Calculated properties

DFT (LDA) run on 3R-molybdenum disulfide, free-standing 2D crystal, layer count 1 (remark: doubtful) finished: hole mass (harmonic mean over directions) = 2.963 m_e
DFT-PBEsol run on LuTaO4 (lutetium tantalate) (I4_1/amd) finished: hole mass (harmonic mean over directions) = 1.544 m_e